## orthorhombic K2FeF5 (potassium iron fluoride) in Pnma, orthorhombic
r2SCAN+U results
root-mean-square displacement of fluorine atoms along a at 298 K: 0.156 Å
rms displacement u_rms of F along [010] at T = 298 K: 0.143 Å
rms displacement of F along c at 298 K: 0.142 Å

## monoclinic K2NHS2O6 in C2/c, monoclinic
r2SCAN results
remark: has imaginary modes
frequency of the most unstable phonon mode: -401 cm^-1
maximum phonon frequency: 3556 cm^-1
zone-center wavenumber νLO of the highest longitudinal mode: 3556 cm^-1

## RbFeS2 in C2/c
r2SCAN+rVV10 results
Rb-projected mean phonon frequency: 71 cm^-1
Fe-projected mean phonon frequency: 218 cm^-1
S-projected mean phonon frequency: 226 cm^-1

## eulytite (Bi4Si3O12), holes
r2SCAN with spin–orbit coupling results
absolute Seebeck coefficient S(T = 600 K) at doping level N = 1e+18 cm⁻³: 705 uV/K
absolute Seebeck coefficient S(T = 600 K) at doping level N = 1e+19 cm⁻³: 506 uV/K
absolute Seebeck coefficient S(T = 600 K) at doping level N = 1e+20 cm⁻³: 310 uV/K
absolute Seebeck coefficient S(T = 600 K) at doping level N = 1e+21 cm⁻³: 127 uV/K

## rhombohedral InRhF6 (indium rhodium fluoride) in R-3, rhombohedral
HSE06 results
ε∞: 2.63
refractive index n: 1.62
birefringence magnitude: 0.033
R (below Eg): 0.056
electronic dipole polarizability: 8.80 Å³ per formula unit

## hexagonal Ca3Rh(CN)3 in P6_3/m, hexagonal
r2SCAN with spin–orbit coupling results
remark: The undoped crystal's own electrons and holes change the coefficient by 10 μV/K or more up to 10¹⁸ per cm³ at 600 K and up to 10¹⁹ at 900 K, and the second set's often at heavier doping and lower temperature too. Those values, of which some even have their sign reversed, hang on the gap, and on giving electrons and holes the same relaxation time. r2SCAN usually makes a gap too narrow. HSE06 gives these bands a gap of 1.29 eV
electrical conductivity per relaxation time σ/τ of the undoped material at 600 K: 0.0045 ×10¹⁸ per Ω m s
electrical conductivity per relaxation time σ/τ of the undoped material at 900 K: 0.11 ×10¹⁸ per Ω m s

## Ag2CuAsS4 in I-4
r2SCAN results
maximum phonon frequency: 373 cm^-1
zone-center wavenumber νLO of the highest longitudinal mode: 363 cm^-1
average phonon frequency: 177 cm^-1
first-moment Debye temperature: 340 K
width of the largest phonon bandgap: 34 cm^-1
ZPE: 32.9 meV atom⁻¹

## norsethite BaMg(CO3)2 in R-3c, rhombohedral, electron transport
HSE06 with spin–orbit coupling results
maximum power factor divided by relaxation time at 300 K: 6.6 ×10¹⁰ W/(m K² s)
maximum power factor divided by relaxation time at 600 K: 19 ×10¹⁰ W/(m K² s)
maximum power factor divided by relaxation time at 900 K: 33 ×10¹⁰ W/(m K² s)

## tetragonal ordered BeGe0.5Si0.5As2 in I-4, tetragonal, at 300 K
r2SCAN results
cubic anharmonicity of the forces at classical thermal amplitudes as a percentage of the harmonic term: 15
percentage contribution of four-phonon processes to the scattering of heat-carrying phonons: 6
wave-like tunneling share of κL in percent: 0.00

## tetragonal Ag2ScGaSe4 (silver scandium gallium selenide) in I-4, tetragonal
r2SCAN and r2SCAN+rVV10 results
remark: signs depend on the cell's orientation
41 component of the linear electro-optic tensor r: -6.25 pm/V
63 component of the linear electro-optic tensor r: -6.03 pm/V
13 component of the linear electro-optic tensor r: 1.30 pm/V
51 component of the linear electro-optic tensor r: 1.26 pm/V

## kawazulite (Bi2Te2Se), Se 3d5/2 photoelectron line
HSE06 results
core-level-to-VBM binding energy difference: 52.48 eV

## 2H-WTe2 in P63/mmc, holes
r2SCAN with spin–orbit coupling results
remark: The undoped crystal's own electrons and holes change the coefficient by 10 μV/K or more up to 10¹⁹ per cm³ at 900 K, and the second set's often at heavier doping and lower temperature too. Those values hang on the gap, and on giving electrons and holes the same relaxation time. r2SCAN usually makes a gap too narrow. HSE06 gives these bands a gap of 0.98 eV
absolute Seebeck coefficient S(T = 600 K) at doping level N = 1e+18 cm⁻³: 578 uV/K
absolute Seebeck coefficient S(T = 600 K) at doping level N = 1e+19 cm⁻³: 389 uV/K
absolute Seebeck coefficient S(T = 600 K) at doping level N = 1e+20 cm⁻³: 203 uV/K
absolute Seebeck coefficient S(T = 600 K) at doping level N = 1e+21 cm⁻³: 69 uV/K

## cubic intermetallic Ca3Cu4Zn4 in I-43m, cubic
r2SCAN results
phonon cutoff energy: 34 meV

## tetragonal Rb2KNi2F7 (rubidium potassium nickel fluoride) in I4/mmm, tetragonal, at 300 K
r2SCAN+U results
median group velocity vg of the heat carriers in the most thermally resistive direction: 1.8 km/s
median relaxation time τ of the heat carriers in the most thermally resistive direction: 17 ps

## orthorhombic intermetallic Sr2MgBi2 in Cmc2_1, orthorhombic, at 600 K
r2SCAN+rVV10 results
lattice thermal conductivity κL in the a direction: 1.0 W/m·K
lattice thermal conductivity κl in the b direction: 0.62 W/m·K
LTC along the c-axis: 0.68 W/m·K

## orthorhombic NH3BH3 in Cmc2_1, orthorhombic
r2SCAN+rVV10 results
root-mean-square displacement of boron atoms along a at 298 K: 0.176 Å
rms displacement u_rms of B along [010] at T = 298 K: 0.171 Å
rms displacement of B along c at 298 K: 0.188 Å